DFT results

Task: estimate the PBEsol ΔSCF on r2SCAN+rVV10 geometries result for a surface Ru atom (bonded to 6 Al and 4 Ru, and to O of the adsorbate; 0.1 Å above the adsorbate-free surface's top heavy atom) beside intact adsorbed MeOH on bare RuAl(110) (coverage 1.00 per nm²) (remark: its lab check passed, but had no case like this).
Answer: binding energy offset of the ruthenium 3d5/2 photoemission peak from the substrate's own peak 0.15 eV